Calculations on the (110) surface of Ta3V2C5 [I4/mmm] (8.7 Å film) with DFT-r2SCAN yield a work function of 3.73 eV. Calculations on the (110) cubic Au1 Cu1 surface [Pm-3m] (film thickness 10.8 Å) with DFT (LDA) yield a work function of 5.28 eV. Calculations on the (100) tetragonal Ge2 Mn2 Zr1 surface [I4/mmm] (film thickness 7.5 Å) with DFT-r2SCAN yield a work function of 4.45 eV. Calculations on the (100) orthorhombic Pd5 V1 surface [Cmmm] (film thickness 7.7 Å) with DFT-PBEsol yield a work function of 5.00 eV. Calculations on a (100) slab of tetragonal PrB$_{4}$ (praseodymium tetraboride) [P4/mbm] (film thickness 7.1 Å) with DFT-PBEsol yield a work function of 3.21 eV. With DFT-r2SCAN, we obtain for the (001) surface of Ti4VN4 [I4/m] (8.4 Å film) a work function of 3.08 eV. With DFT-PBEsol, we obtain for the (110) cubic Bi1 Na2 Rb1 surface [Fm-3m] (film thickness 8.5 Å) a work function of 3.15 eV. Calculations on the (100) tetragonal Nb2 Sc1 Si2 surface [P4/mbm] (film thickness 17.1 Å) with BEEF-vdW yield a work function of 4.10 eV. With DFT-r2SCAN, we obtain for the (010) orthorhombic Ni1 Pt5 surface [Cmmm] (film thickness 5.8 Å) a work function of 5.61 eV. With DFT-HSE06, we obtain for the (11-20) surface of Co2AgCu [R-3m] (3.9 Å film) a work function of 4.04 eV. Calculations on the (110) cubic Ag1 La1 Zn2 surface [Fm-3m] (film thickness 9.7 Å) with DFT-PBEsol yield a work function of 3.54 eV. With DFT-PBEsol, we obtain for the (11-20) hexagonal Co1 Mo1 Ru2 surface [P-6m2] (film thickness 4.0 Å) a work function of 4.26 eV. Calculations on the (101) ThCr2Si2-type SrRh$_{2}$As$_{2}$ surface (film thickness 19.1 Å) with DFT-HSE06 yield a work function of 4.34 eV. Calculations on the (100) monoclinic C6 Mo1 Ta4 V1 surface [C2/m] (film thickness 9.3 Å) with DFT-r2SCAN yield a work function of 4.05 eV. With optPBE-vdW, we obtain for the (10-10) trigonal Ge4 Rh1 surface [P3$_{1}$21] (film thickness 14.3 Å) a work function of 4.60 eV. With DFT-HSE06, we obtain for a (0001)-oriented film of Mo2 Ti3 (roughly 9 Å in thickness, a {111} face of the cubic parent, outermost titanium substituted with niobium) a work function of 3.66 eV. Calculations on the (010) monoclinic Ir1 Ni5 surface [Cm] (film thickness 3.8 Å) with DFT-r2SCAN (remark: doubtful: the cell isn't fully relaxed) yield a work function of 4.46 eV. Calculations on the (11-20) surface of Zr6AlN [R-3] (4.2 Å film) with DFT-PBEsol yield a work function of 3.48 eV. Calculations on the (10-10) surface of Mg2Ni3In [P63/mmc] (8.8 Å film) with HSE12s yield a work function of 3.78 eV. Calculations on the (101) tetragonal Mg1 N2 Ta1 surface [I4$_{1}$/amd] (film thickness 11.5 Å) with rev-vdW-DF2 yield a work function of 3.27 eV. Calculations on the (001) orthorhombic Ca1 Pd2 Sb1 surface [Pnma] (film thickness 9.1 Å) with HISS yield a work function of 4.13 eV. Calculations on the (100) monoclinic Se5 Si1 Y5 surface [C2/m] (film thickness 18.2 Å) with DFT (LDA) yield a work function of 3.71 eV. With DFT-PBEsol, we obtain for the (010) monoclinic Ce1 Ru1 Sn1 surface [C2/m] (film thickness 9.5 Å) a work function of 3.84 eV. Calculations on a (001)-oriented film of Co2 Ni1 (roughly 10 Å in thickness, a {100} face of the cubic parent, outermost cobalt substituted with rhodium) with DFT-PBEsol yield a work function of 5.02 eV. Calculations on the (110) orthorhombic Ga2 La5 surface [Ibam] (film thickness 14.0 Å) with HSE12s yield a work function of 2.94 eV. Calculations on the (10-10) trigonal Nb2 Ru3 Ti1 surface [P-3m1] (film thickness 11.4 Å) with r²SCAN+SOC yield a work function of 3.89 eV. Calculations on the (11-20) trigonal Al1 Co1 Rh2 surface [P3m1] (film thickness 8.0 Å) with DFT-r2SCAN yield a work function of 4.41 eV. With rev-vdW-DF2, we obtain for the (001) tetragonal cesium superoxide surface (film thickness 14.3 Å) a work function of 4.31 eV. Calculations on the (11-20) surface of Hf2ZnC [R-3m] (4.9 Å film) with r²SCAN+D3(BJ) yield a work function of 3.57 eV. With DFT-HSE06, we obtain for the (110) tetragonal Al1 Cu4 Y5 surface [P4/mmm] (film thickness 9.7 Å) a work function of 3.30 eV. With DFT-r2SCAN, we obtain for the (100) marcasite-type osmium ditelluride surface (film thickness 5.3 Å) a work function of 4.76 eV. Calculations on the (010) orthorhombic Bi2 La1 Sb2 surface [Cmcm] (film thickness 13.7 Å) with DFT-HSE06 yield a work function of 4.09 eV.